First-principles data

formula; case; functional; remark; reaction energy for separately adsorbed reactants and products [eV]
CHCHN(a) → C2H2(a) + N(a) on CoSi2(110)-Co/Si; -; rev-vdW-DF2; not checked against measurements; 0.45
the reaction SiF4* → SiF3* + F* on Si-terminated PtSi(011) (axes b < a < c) precovered with 10.1 Si per nm²; 1.58 nm² cell; rev-vdW-DF2; not checked against measurements; -0.71